When SiS2-type beryllium bromide is calculated with HSEsol, the energy of formation is -1.2 eV/atom. Experiment gives BeBr2 (Ibam) a formation enthalpy of -88.4 kcal/mol (298 K).